DFT results

Nb(CH3)3Cl2(ads) → Nb(CH3)2Cl2(ads) + CH3(ads) on NbSi2(10-12) (Si termination, I precoverage 5.2 nm⁻²), simulation cell of 1.53 nm² in the surface plane; optB88-vdW//rev-vdW-DF2 (remark: the same calculation in rev-vdW-DF2 missed its lab check on clean surfaces' barriers; the layer rearranges into a higher form than its reference, and a lower one may exist; it binds differently on the clean surface); transition-state destabilisation relative to the clean surface, both energies referenced to the gas (positive = less stable) 3.06 eV
an extra Mo atom in amorphous Ta3N5, charge +2, Fermi level at mid-gap, mean over cells' lowest sites; DD-PBE0 on r2SCAN geometries (remark: not checked against measurements; a learned potential made the glass); solution energy referenced to the isolated Mo atom -7.37 eV
Si-terminated C49-TiSi2(021) slab with N in a subsurface interstitial position, axes a < c < b, the most weakly bound atom of an adsorbed layer of 9.8 N atoms/nm² (8 per cell), with the others left on the surface, most stable site 2.37 to 4.73 Å deep; rev-vdW-DF2 (remark: this method missed its lab check on pure metals; the real surface would probably be partly covered by its own adatoms; the layer reconstructs the surface, and other reconstructions may be lower; reference state: metastable, as a structure with one of the layer's atoms under the surface lies lower); energy relative to the adsorbed state N* 1.27 eV
amorphous phase of In-Ga-Zn-O with 1:4:1 cation stoichiometry, O atom (of a hydroxyl; neighbours Zn at 2.01 Å (which has 4 O), Ga at 2.01 Å (5 O); H at 0.966 Å; 0.97 Å from the defect) at interstitial H (charge +1; as a hydroxyl; nearest metals Ga at 2.4 Å, Ga at 2.4 Å, Zn at 2.4 Å, Ga at 2.8 Å and Zn at 3.1 Å); r2SCAN (remark: not checked against measurements; a learned potential made the glass; without the cell's charged background, about 0.2 eV higher per unit of positive charge; with the core hole its sign may differ); O 1s binding energy shift without final-state effects, relative to the O average in the defect-free film 1.11 eV; O 1s BE shift (initial state only, same atom, defective minus pristine) 1.50 eV
zincblende AlAs in #216, substitutional Ni impurity at the Al site (Ni_Al), neutral defect with 3 unpaired electrons; HSE06 (partly with r2SCAN force constants) + T-matrix and Boltzmann transport (remark: the same calculation in r2SCAN missed its lab check; leaves out scattering by the defect's spin or reorientation); phonon thermal conductivity at 300 K and a defect density of 1 × 10¹⁷ cm⁻³ 99.9 W/(m·K); lattice thermal conductivity κ_L (300 K, 1e18 defects/cm³) 98.1 W/(m·K); lattice thermal conductivity (LTC) with 1 × 10^19 defects/cm^3 at T = 300 K 84.6 W/(m·K); κ_ph (T = 300 K, N_def = 1 × 10²⁰ cm⁻³) 47.1 W/(m·K); lattice thermal conductivity at 300 K for a defect concentration of 1 × 10²¹ cm⁻³ 18.2 W/(m·K)
o-HfO2 in #29, Sc–Sr complex (Sc_Hf–Sr_Hf), most stable geometry for each charge state; r2SCAN (remark: not checked against measurements); lowest eigenvalue of the elastic dipole tensor in charge state -1, with the Fermi level at the VBM (positive for lattice expansion) 13.9 eV; intermediate principal double-force moment of the defect (elastic dipole, positive = expansive), charge -1, Fermi level at the top of the valence band 19.5 eV; elastic dipole tensor, max. principal value (q = -1, E_F at VBM, > 0 for expansion) 24.6 eV
an extra F atom in amorphous WSi2, mean over cells, most stable site half filled in equilibrium with ideal F2 gas; PBEsol on rescaled r2SCAN geometries (remark: not checked against measurements; a cell of the glass isn't fully settled; a most stable site has a host atom moved to another place, and a lower one may have been missed; a learned potential made the glass); lg(p_gas/bar) at 25 °C -76.2; lg(p_gas/bar) at 100 °C -59.2; lg(p_gas/bar) at 400 °C -29.2
heavily doped InAs (F-43m) with 1.56% substitution of In by Hg ([Hg] = 2.8×10²⁰ cm⁻³), without spin-orbit coupling, r2SCAN+rVV10 cell size and shape kept as before doping, periodically spaced neutral dopants; TASK on r2SCAN geometries (remark: the same calculation in HSE06 missed its lab check); calculated bandgap shift upon doping, measured between the host-like band edges -0.058 eV
ScCp2Cl adsorbed on Al/Sc-terminated Al3Sc(111) precovered with 3.4 CH3CH(CH2)CH3 per nm², simulation cell of 2.03 nm² in the surface plane; optB88-vdW//rev-vdW-DF2 (remark: the same calculation in rev-vdW-DF2 missed its lab check on clean surfaces; it binds differently on the clean surface); ΔΔE_ads vs. clean surface (positive = weaker binding) 0.72 eV
α-cristobalite SiO2(101) with 4.9 OCH3 per nm², C atom (in CH3; bonded to 3 H, and to C of the surface) of reacted InMe3 (split into C2H6In (on O) and C2H6 (with CH3 from the slab, with no bond to the surface)), coverage 0.61 per nm²; r2SCAN ΔSCF on r2SCAN+rVV10 geometries (remark: its lab check passed, but had no case like this; other products may be lower); BE(C 1s) relative to E_vac of the surface prior to adsorption (single-line experimental calibration) 289.69 eV
wurtzite AlN with oxygen substituted on 6.25% of anion sites and a compensating cation-vacancy concentration of 2.08% of cation sites, (0001) film at +1% biaxial strain, Al47N45O3 cell, uniform polarization reversal through the layered hexagonal structure; HSE06 on r2SCAN+rVV10 geometries (remark: not checked against measurements); switching barrier E_b 329.1 meV per formula unit
pristine Al(111), ordered monolayer of the carboxylic acid C9H18O2 (R-COOH → RCOO* + ½ H2, R = octyl), 4.84 molecules/nm², 1 per cell; optB88-vdW on rev-vdW-DF2 geometries (remark: not checked against measurements; a thicker slab binds a little more weakly); ΔE_rxn per molecule (vs uncoated surface + gas, negative if favourable) -2.74 eV